Calculated properties

Within PBEsol+SOC, the neutral cobalt vacancy in AuCoO2 [P6_3/mmc] (32-atom simulation cell) (remark: doubtful: the moment doesn't fit the electron count, so bands are partly filled on this k-mesh) is found to have a net spin moment of the cell of 2.454 μB, a largest spin moment on one atom of 0.418 μB and a largest orbital moment on one atom, in size of 0.040 μB.

Se substituting for Bi in Bi2Si3O9 [P63/m] (1 in 4) was studied in TASK, where its net spin moment of the cell equals 0.996 μB and its largest spin moment on one atom equals 0.533 μB.

Within DFT (r2SCAN), chlorine incorporated on the oxygen sublattice in Rb2BaO2 [C2/m] (site fraction 1/14) (remark: doubtful) is found to have a net spin moment of the cell of 0.000 μB and a largest spin moment on one atom of 0.002 μB.

Within r2SCAN+rVV10, palladium incorporated on the silicon sublattice in chalcopyrite magnesium silicon arsenide [I-42d] (site fraction 1/16) is found to have a net spin moment of the cell of 2 μB and a largest spin moment on one atom of 0.418 μB.

Sodium incorporated on the germanium sublattice in orthorhombic copper germanate (site fraction 1/6) was studied in LDA+U (remark: not the ground state; doubtful: the moment doesn't fit the electron count, so bands are partly filled on this k-mesh), where its net spin moment of the cell equals 3.645 μB and its largest spin moment on one atom equals 0.702 μB.

Within MS1, bismuth incorporated on the tin sublattice (site 1 of 4) in ordered Sn0.25Si0.25Ge0.5 [P3m1] (site fraction 1/12) (remark: doubtful) is found to have a net spin moment of the cell of 0.278 μB and a largest spin moment on one atom of 0.026 μB.

Within PBEsol+SOC, a neutral Lu vacancy in KLuO2 [P63/mmc] (32-atom cell) (remark: doubtful: the moment doesn't fit the electron count, so bands are partly filled on this k-mesh) is found to have a net spin moment of the cell of 2.84 μB, a largest spin moment on one atom of 0.344 μB and a largest orbital moment on one atom, in size of 0.058 μB.

Sodium incorporated on the zirconium sublattice in ZrGeO4 (zirconium germanate) [C2/c] (site fraction 1/4) was studied in DFT (PBEsol) (remark: doubtful: it relaxed to a cell whose proportions differ from the given one's by over 8%), where its net spin moment of the cell equals 3 μB and its largest spin moment on one atom equals 0.455 μB.

Within PBEsol+SOC, V substituting for Nb in NbAu2 [P6/mmm] (1 in 9) (remark: doubtful) is found to have a net spin moment of the cell of 1.146 μB.

Antimony incorporated on the cadmium sublattice (site 1 of 2) in ordered Mg0.25Cd0.75Se0.5Te0.5 [Cmm2] (site fraction 1/12) was studied in DFT (r2SCAN), where its net spin moment of the cell equals 1 μB and its largest spin moment on one atom equals 0.336 μB.

Within hybrid DFT (HSE06), the neutral potassium vacancy (site 1 of 2) in ordered KTa0.5Nb0.5O3 [Cm] (30-atom simulation cell) (remark: doubtful) is found to have a net spin moment of the cell of 1 μB.

A neutral N vacancy (site 14 of 16) in Si5Ge7N16 [P1] (28-atom cell) was studied in DFT (r2SCAN) (remark: doubtful), where its net spin moment of the cell equals 0.500 μB and its largest spin moment on one atom equals 0.131 μB.

Within DFT (PBEsol), tantalum incorporated on the titanium sublattice in ordered MgZr0.5Ti0.5O3 [P4mm] (site fraction 1/4) (remark: doubtful: the moment doesn't fit the electron count, so bands are partly filled on this k-mesh) is found to have a net spin moment of the cell of 0.778 μB and a largest spin moment on one atom of 0.170 μB.

Within SCAN+rVV10, cadmium incorporated on the indium sublattice (4-fold site) in ordered Mg0.5Zn0.5In2O4 [R3m] (Cd doping level: 12.5%) is found to have a net spin moment of the cell of 1 μB and a largest spin moment on one atom of 0.133 μB.

Copper incorporated on the niobium sublattice in monoclinic gadolinium niobate (Cu doping level: 25%) was studied in DFT (r2SCAN), where its net spin moment of the cell equals 28 μB and its largest spin moment on one atom equals 6.923 μB.

The neutral yttrium vacancy (site 1 of 2) in Y3Sc2AlN6 [C2/m] (36-atom simulation cell) was studied in DFT (r2SCAN) (remark: doubtful: the moment doesn't fit the electron count, so bands are partly filled on this k-mesh), where its net spin moment of the cell equals 1.593 μB and its largest spin moment on one atom equals 0.318 μB.

Ga substituting for Zn in Sr2MnZnO2S2 [Cm] (1 in 4) was studied in DFT (PBEsol) (remark: doubtful), where its net spin moment of the cell equals 0.075 μB and its largest spin moment on one atom equals 3.533 μB.

Within DFT-LDA, the neutral indium vacancy (next to 4 S) in AgIn5S4Se4 [P-42m] (28-atom simulation cell) (remark: doubtful) is found to have a net spin moment of the cell of 0.341 μB and a largest spin moment on one atom of 0.114 μB.

Gold incorporated on the iron sublattice in rhombohedral BFO (site fraction 1/8) was studied in DFT (r2SCAN), where its net spin moment of the cell equals 3 μB and its largest spin moment on one atom equals 3.883 μB.

Selenium incorporated on the arsenic sublattice in K2SiAs2 [Ibam] (site fraction 1/12) was studied in TASK, where its net spin moment of the cell equals 1.005 μB and its largest spin moment on one atom equals 0.249 μB.

Bismuth incorporated on the selenium sublattice in a sheet of Th2S2SeH2 (site fraction 1/4) was studied in HSE12, where its net spin moment of the cell equals 1 μB and its largest spin moment on one atom equals 0.405 μB.

Selenium incorporated on the tellurium sublattice in MnTe (manganese(II) telluride) [I-4m2] (site fraction 1/16) was studied in TASK, where its net spin moment of the cell equals 0.000 μB and its largest spin moment on one atom equals 4.457 μB.

Within SOGGA, bismuth incorporated on the molybdenum sublattice (site 1 of 2) in Mo2VSnS8 [P3m1] (site fraction 1/6) (remark: doubtful) is found to have a net spin moment of the cell of 2.271 μB.

Within optB88-vdW, a substitutional chromium dopant in Ni (nickel) (site fraction 1/27) (remark: doubtful) is found to have a net spin moment of the cell of 14.49 μB.